First-principles data

| formula | system | functional | remark | solute segregation energy, referenced to a substitutional site in bulk NiAl (negative values favour segregation) [eV] |
|---|---|---|---|---|
| cobalt atom replacing nickel at the Σ3 [1-10](112) symmetric tilt grain boundary in NiAl of CsCl type | Ni-site substitution at the site of greatest compression, GB area per solute 0.80 nm² | DFT (r2SCAN) | not checked against measurements | -0.04 |